1. trigonal ScIn2N3 (space group P-3m1, no. 164), point defect Ti_Sc, 1 in 4: HSE06 theoretical E_LUMO − E_HOMO 1.040 eV, total spin magnetic moment of the cell 1 μ_B, largest single-site spin moment (m_max) 0.775 μ_B